First-principles data

* non-crystalline HfO2 with 6.7 OH nm⁻², on which O-H* + MoO2Br2 → O-MoO2Br* + HBr has taken place, H2 adsorbed, cell footprint 1.19 nm²: transition-state theory on HSE06-D3(BJ)//r2SCAN+rVV10 (remark: not checked against measurements; one patch of a glass that a learned potential made) activation energy of non-dissociative desorption at 250 °C (Arrhenius) 0.06 eV, decadic logarithm of the molecular desorption rate constant in s⁻¹ at 150 °C 12.3, decadic logarithm of the molecular desorption rate constant in s⁻¹ at 250 °C 12.5, decadic logarithm of the molecular desorption rate constant in s⁻¹ at 350 °C 12.6, decadic logarithm of the molecular desorption rate constant in s⁻¹ at 450 °C 12.6